Within ωB97M-V/SMD//B3LYP-D4 with no outer waters, aqueous [Mo(C4H4O6)(H2O)3]⁺ (octahedral, quartet, ligand bound by 1 alcohol OH and 2 carboxyl O, protonated at alcohol O and coordinated alcohol O; ligand, in any protonation state: L-tartrate) is found to have a HOMO energy of -8.891 eV, a LUMO energy (may be a diffuse state) of 0.407 eV, a continuum solvation energy of -512.3 kJ/mol and a dipole moment (about the center of mass) of 26.92 D.

[Fe(C2H8N2)3]³⁺ dissolved in water (octahedral, doublet, ligand bound by 6 amine N; ligand, in any protonation state: ethylenediamine) was studied in ωB97M-V/SMD//B3LYP-D4 with no outer waters, where its HOMO energy equals -11.214 eV, its LUMO energy (may be a diffuse state) equals -0.538 eV, its continuum solvation energy equals -1687.0 kJ/mol and its dipole moment (about the center of mass) equals 0.10 D.

[Hf(C3H4O3)(OH)4]2- in aqueous media (distorted octahedral, singlet, ligand bound by 1 alcohol O and 1 carboxyl O; ligand, in any protonation state: L-lactate) was studied in ωB97M-V/SMD//B3LYP-D4 with no outer waters, where its HOMO energy equals -9.239 eV, its LUMO energy (may be a diffuse state) equals 0.909 eV, its continuum solvation energy equals -842.1 kJ/mol and its dipole moment (about the center of mass) equals 4.68 D.

[Mn(C3H3O4)(H2O)4]+ in water (octahedral, sextet, ligand bound by 2 carboxyl O, protonated at carboxyl O; ligand, in any protonation state: malonate) was studied in ωB97M-V/SMD//B3LYP-D4 with no outer waters, where its HOMO energy equals -9.335 eV, its LUMO energy (may be a diffuse state) equals 0.425 eV, its continuum solvation energy equals -403.8 kJ/mol and its dipole moment (about the center of mass) equals 19.23 D.

[Sc(C6H5O7)(H2O)4] in aqueous solution (distorted pentagonal bipyramidal, singlet, ligand bound by 1 alcohol O and 2 carboxyl O, protonated at carboxyl O; ligand, in any protonation state: citrate) was studied in ωB97M-V/SMD//B3LYP-D4 with no outer waters, where its HOMO energy equals -9.557 eV, its LUMO energy (may be a diffuse state) equals 0.488 eV, its continuum solvation energy equals -354.1 kJ/mol and its dipole moment equals 27.58 D.

Within ωB97M-V/SMD//B3LYP-D4 with no outer waters, [Ba(C2H7O7P2)(H2O)6]+ in water (dodecahedral, singlet, ligand bound by 2 phosphoryl O, protonated at alcohol O and phosphoryl O ×3; ligand, in any protonation state: 1-hydroxyethane-1,1-diphosphonate) is found to have a HOMO energy of -10.150 eV, a LUMO energy (may be a diffuse state) of 0.282 eV, a continuum solvation energy of -360.9 kJ/mol and a dipole moment (about the center of mass) of 17.70 D.

Within ωB97M-V/SMD//B3LYP-D4 with no outer waters, [Ce(C2H4O7P2)(H2O)4]⁻(aq) (roughly pentagonal bipyramidal, doublet, ligand bound by 3 phosphoryl O, protonated at alcohol O; ligand, in any protonation state: 1-hydroxyethane-1,1-diphosphonate) is found to have a HOMO energy of -8.583 eV, a LUMO energy (may be a diffuse state) of 0.448 eV, a continuum solvation energy of -682.3 kJ/mol and a dipole moment (about the center of mass) of 32.48 D.

Within ωB97M-V/SMD//B3LYP-D4 with no outer waters, aqueous [Bi(C2H3N3)2(H2O)6]³⁺ (square antiprismatic, singlet, ligand bound by 2 ring N, protonated at ring N ×2; ligand, in any protonation state: 1,2,4-triazole) is found to have a HOMO energy of -10.732 eV, a LUMO energy (may be a diffuse state) of 0.422 eV, a continuum solvation energy of -1558.1 kJ/mol and a dipole moment (about the center of mass) of 3.15 D.

Within ωB97M-V/SMD//B3LYP-D4 with no outer waters, aqueous [VO(NH2OH)(H2O)4]²⁺ (distorted octahedral, doublet, ligand bound by 1 O on N, protonated at amine N; ligand, in any protonation state: hydroxylamine) is found to have a HOMO energy of -10.491 eV, a LUMO energy (may be a diffuse state) of 0.004 eV, a continuum solvation energy of -925.8 kJ/mol and a dipole moment (about the center of mass) of 9.28 D.

[Sb(H3SiO4)(OH)5]⁻(aq) (octahedral, singlet, ligand bound by 1 O, protonated at O ×3; ligand, in any protonation state: silicate) was studied in ωB97M-V/SMD//B3LYP-D4 with no outer waters, where its HOMO energy equals -10.628 eV, its LUMO energy (may be a diffuse state) equals 0.323 eV, its continuum solvation energy equals -297.3 kJ/mol and its dipole moment (about the center of mass) equals 6.05 D.

aqueous [Zr(C6H12NO3)(OH)(H2O)] (distorted octahedral, singlet, ligand bound by 3 alcohol O and 1 amine N; ligand, in any protonation state: triethanolamine) was studied in ωB97M-V/SMD//B3LYP-D4 with no outer waters, where its HOMO energy equals -9.312 eV, its LUMO energy (may be a diffuse state) equals 0.773 eV, its continuum solvation energy equals -119.8 kJ/mol and its dipole moment equals 10.77 D.

[Ce(HSO4)(H2O)8]³⁺ dissolved in water (tricapped trigonal prismatic, singlet, ligand bound by 1 sulfuryl O, protonated at sulfuryl O; ligand, in any protonation state: sulfate) was studied in ωB97M-V/SMD//B3LYP-D4 with no outer waters, where its HOMO energy equals -11.307 eV, its LUMO energy (may be a diffuse state) equals -3.624 eV, its continuum solvation energy equals -2066.7 kJ/mol and its dipole moment (about the center of mass) equals 35.95 D.

[TeF2(OH)3]⁻(aq) (five-coordinate, distorted square pyramid, S = 0) was studied in ωB97M-V/SMD//B3LYP-D4 with no outer waters, where its HOMO energy equals -9.839 eV, its LUMO energy (may be a diffuse state) equals 0.746 eV, its continuum solvation energy equals -276.3 kJ/mol and its dipole moment (about the center of mass) equals 3.89 D.

Within ωB97M-V/SMD//B3LYP-D4 with no outer waters, [Mg(C6H4O2)(OH)(H2O)2]⁻(aq) (trigonal bipyramidal, singlet, ligand bound by 2 phenolic O; ligand, in any protonation state: catecholate) is found to have a HOMO energy of -6.885 eV, a LUMO energy (may be a diffuse state) of 0.698 eV, a continuum solvation energy of -383.0 kJ/mol and a dipole moment (about the center of mass) of 11.33 D.

aqueous [Ta(C6H6NO6)(OH)2(H2O)] (pentagonal bipyramidal, singlet, ligand bound by 1 amine N and 3 carboxyl O; ligand, in any protonation state: nitrilotriacetate) was studied in ωB97M-V/SMD//B3LYP-D4 with no outer waters, where its HOMO energy equals -10.464 eV, its LUMO energy (may be a diffuse state) equals 0.325 eV, its continuum solvation energy equals -186.1 kJ/mol and its dipole moment equals 9.36 D.

Within ωB97M-V/SMD//B3LYP-D4 with no outer waters, aqueous [Hf(C3H4O3)(H2O)6]²⁺ (dodecahedral, singlet, ligand bound by 1 alcohol O and 1 carboxyl O; ligand, in any protonation state: L-lactate) is found to have a HOMO energy of -9.981 eV, a LUMO energy (may be a diffuse state) of 0.359 eV, a continuum solvation energy of -1045.8 kJ/mol and a dipole moment (about the center of mass) of 24.42 D.

aqueous [Cd(CH2N5)(OH)(H2O)4] (distorted octahedral, singlet, ligand bound by 1 ring N; ligand, in any protonation state: 5-aminotetrazolate) was studied in ωB97M-V/SMD//B3LYP-D4 with no outer waters, where its HOMO energy equals -8.945 eV, its LUMO energy (may be a diffuse state) equals 0.557 eV, its continuum solvation energy equals -206.3 kJ/mol and its dipole moment equals 13.06 D.

[Cd(C2H4NO2)(OH)(H2O)4] in aqueous solution (octahedral, singlet, ligand bound by 1 amine N; ligand, in any protonation state: glycinate) was studied in ωB97M-V/SMD//B3LYP-D4 with no outer waters, where its HOMO energy equals -9.937 eV, its LUMO energy (may be a diffuse state) equals 0.519 eV, its continuum solvation energy equals -233.5 kJ/mol and its dipole moment equals 15.87 D.

[TiF2(OH)3(H2O)]2- in aqueous media (octahedral, S = 1/2) was studied in ωB97M-V/SMD//B3LYP-D4 with no outer waters, where its HOMO energy equals -6.434 eV, its LUMO energy (may be a diffuse state) equals 0.804 eV, its continuum solvation energy equals -999.4 kJ/mol and its dipole moment (about the center of mass) equals 12.19 D.

Within ωB97M-V/SMD//B3LYP-D4 with no outer waters, [Mn(H3SiO4)(H2O)5]2+ (solvent: water) (octahedral, quintet, ligand bound by 1 O, protonated at O ×3; ligand, in any protonation state: silicate) is found to have a HOMO energy of -11.117 eV, a LUMO energy (may be a diffuse state) of -1.884 eV, a continuum solvation energy of -921.1 kJ/mol and a dipole moment (about the center of mass) of 14.88 D.

[Hf(C2H5O2)(OH)(H2O)6]2+ (solvent: water) (dodecahedral, singlet, ligand bound by 1 alcohol O, protonated at alcohol O; ligand, in any protonation state: ethylene glycol) was studied in ωB97M-V/SMD//B3LYP-D4 with no outer waters, where its HOMO energy equals -10.226 eV, its LUMO energy (may be a diffuse state) equals 0.425 eV, its continuum solvation energy equals -873.1 kJ/mol and its dipole moment (about the center of mass) equals 11.30 D.

[Ce(H2PO2)(H2O)7]2+ (solvent: water) (dodecahedral, doublet, ligand bound by 1 O; ligand, in any protonation state: hypophosphite) was studied in ωB97M-V/SMD//B3LYP-D4 with no outer waters, where its HOMO energy equals -9.164 eV, its LUMO energy (may be a diffuse state) equals 0.275 eV, its continuum solvation energy equals -947.9 kJ/mol and its dipole moment (about the center of mass) equals 16.01 D.

Within ωB97M-V/SMD//B3LYP-D4 with no outer waters, [CaBr(H2O)6]+ in water (capped octahedron, S = 0) is found to have a HOMO energy of -9.231 eV, a LUMO energy (may be a diffuse state) of 0.339 eV, a continuum solvation energy of -342.1 kJ/mol and a dipole moment (about the center of mass) of 17.78 D.

[Y(C2H3O2)(OH)(H2O)5]+ in water (distorted dodecahedral, singlet, ligand bound by 2 carboxyl O; ligand, in any protonation state: acetate) was studied in ωB97M-V/SMD//B3LYP-D4 with no outer waters, where its HOMO energy equals -10.342 eV, its LUMO energy (may be a diffuse state) equals 0.439 eV, its continuum solvation energy equals -385.0 kJ/mol and its dipole moment (about the center of mass) equals 6.62 D.